Computed values

* cubic indium monoarsenide (InAs) (F-43m, cubic), In-site C at the (111) ISF, charge +1, relative to its site in the bulk on the polar fault's lower-energy side: r2SCAN (VASP) (remark: not checked against measurements; uncertain by about 0.005 eV from the potential step across the fault) site energy at 0.4 Å from the fault center toward the cation face (hexagonal stacking) 0.023 eV, E_site (hexagonal stacking, 3.1 Å from the fault midplane toward the anion face) 0.087 eV, E_seg (cubic stacking, 4.0 Å from the fault midplane toward the cation face) -0.026 eV, E_seg (cubic stacking, 11.1 Å from the fault midplane toward the cation face) 0.001 eV